First-principles data

We ran PBEsol on Co2 Fe5 Mn1 Ni2 (P4/mmm, No. 123) (-3% uniaxial strain along [100]) and found that its D(E) averaged from about 0.2 eV below to about 0.2 eV above E$_{F}$ is 1.232 states/eV per atom, its spin polarization ratio near the Fermi energy is -41.49 %, its highest spin moment of any atom is 2.659 μ_B, its strain energy is 0.661 meV atom⁻¹ and its uniaxial stress (tension positive) is -0.193 GPa.
We ran HSE06@PBE on a 2D form of Mo1 Se1 Te1 and found that its ionization potential is 5.09 eV.
When Si6 Ta1 Ti1 V1 (P2, No. 3) is calculated with PET-MAD-S 1.6 (machine-learned potential), the G$_{Hill}$ is 134.7 GPa, the polycrystalline Young's modulus (Hill) is 314.5 GPa, the Poisson's ratio ν$_{H}$ in the Hill approximation is 0.167, the speed of sound (longitudinal, polycrystalline) is 7.423 km/s, the v$_{t}$ (polycrystal) is 4.691 km/s and the elastic Debye temperature θ$_{D}$ is 645.2 K.
We ran PBE0@PBE on BeTe (F-43m) and found that its computed smallest valence-to-conduction band gap at the same k-point is 5.149 eV. When it is measured, the smallest direct gap is 4.1 eV (zinc blende, 300 K, optical reflection).
When Nb2WMo (P2/m) (-3.6% biaxial strain in the (100) plane) is calculated with PBE, the D(E) averaged from about 0.2 eV below to about 0.2 eV above E$_{F}$ is 0.576 states/eV per atom and the average v$_{F}$ is 6.836 10⁵ m/s.
We ran PET-OMat-S (machine-learned potential) on C1 Hf1 N2 Nb2 (P3m1, No. 156) (+2% biaxial strain in the (11-20) plane) and found that its strain energy is 13.11 meV atom⁻¹ and its average in-plane stress (σ$_{xx}$ + σ$_{yy}$)/2 (tensile > 0) is 8.782 GPa.
We ran AM05 on Bi1 Br2 N2 V1 (Amm2, No. 38) (remark: doubtful) and found that its D(E) averaged from about 0.4 eV below to about 0.4 eV above E$_{F}$ is 0.733 states/eV per atom.
When Ga1 Li1 Se2 (Ama2, No. 40) is calculated with PBE, the m$_{e}$* is 0.15 m0.